DFT results

At the HSE06 hybrid DFT level, Zr3AsSe3 [I4132, #214] shows a theoretical band gap of 0.12 eV.

At the r2SCAN meta-GGA level, the Mössbauer hyperfine parameters of 119Sn in Sc2AgSn [P4/mmm, #123] shows a Sn Mössbauer isomer shift with respect to CaSnO3 or SnO2 of 1.80 mm/s, a quadrupole splitting (QS) at the Sn site of 0.85 mm/s, a Vzz(Sn) of -10.3 ×10²¹ V/m² and a quadrupole asymmetry parameter for tin of 0.00.

At the r2SCAN meta-GGA level, ScNbZn17 [R3m, #160] shows a formation enthalpy of -0.11 eV per atom.

According to r2SCAN meta-GGA, Ag2GaAl [Pmm2, #25] has a N(EF) of 0.25 per eV per atom.

According to r2SCAN meta-GGA, Ba2Pt6BSb [R-3m, #166] has a N(EF) of 0.43 per eV per atom.

At the r2SCAN meta-GGA level, La6Ga5Al [Immm, #71] shows a wavelength at the reflectance minimum of 620 nm and a minimum reflectance of the dip of 57 %.

At the r2SCAN meta-GGA level, Mg2AuIn8 [P4/mmm, #123] shows a theoretical band gap of 0.00 eV.

According to r2SCAN meta-GGA, Mg5Pd2Ga5 [C2/m, #12] has a reflectivity at 450 nm of 70 %, a reflectivity at 550 nm of 68 %, a reflectivity at 633 nm of 69 % and a reflectivity at 650 nm of 70 %.